First-principles data

r2SCAN gives a Ga atom (bonded to 4 O; to 5 O without the defect; 3.37 Å from the defect) at an O vacancy (charge +2; the missing O was bonded to 3 Ga; nearest metals Ga at 2.1 Å, Ga at 2.5 Å, Ga at 2.8 Å, Ga at 3.1 Å and Ga at 3.2 Å) in amorphous In-Ga oxide (In:Ga = 1:5) (remark: not checked against measurements; a learned potential made the glass; without the cell's charged background, about 0.2 eV higher per unit of positive charge; with the core hole its sign may differ) an initial-state Ga 1s binding-energy shift (relative to its element's mean in the defect-free film) of 0.00 eV and an initial-state Ga 1s binding-energy shift (relative to the same atom without the defect) of -0.13 eV.

r2SCAN predicts that a Ga atom (bonded to 4 O; 2.35 Å from the defect) at an O vacancy (charge +2; the missing O was bonded to 2 Ga and 1 Zn; nearest metals Zn at 2.0 Å, Ga at 2.4 Å, Ga at 3.0 Å, Zn at 3.5 Å and In at 3.6 Å) in amorphous In-Ga-Zn oxide (In:Ga:Zn = 1:4:1) (remark: not checked against measurements; a learned potential made the glass; without the cell's charged background, about 0.2 eV higher per unit of positive charge; with the core hole its sign may differ) has an initial-state Ga 1s binding-energy shift (relative to its element's mean in the defect-free film) of 0.10 eV and an initial-state Ga 1s binding-energy shift (relative to the same atom without the defect) of -0.02 eV.

r2SCAN gives a Ga atom (bonded to 4 O; 3.74 Å from the defect) at an O vacancy with one H 2.8 Å away (charge -1; as H on metal; the missing O was bonded to 2 Ga and 1 Zn; the metals nearest to the vacant site are Ga at 1.5 Å, Ga at 1.5 Å, Zn at 2.6 Å, Ga at 3.5 Å and Zn at 3.5 Å) in a-GaZnO (Ga:Zn = 2:1) (remark: not checked against measurements; a learned potential made the glass; metals trap two of the electrons; without the cell's charged background, about 0.2 eV higher per unit of positive charge; with the core hole its sign may differ) an initial-state Ga 1s binding-energy shift (relative to its element's mean in the defect-free film) of -0.31 eV and an initial-state Ga 1s binding-energy shift (relative to the same atom without the defect) of 0.03 eV.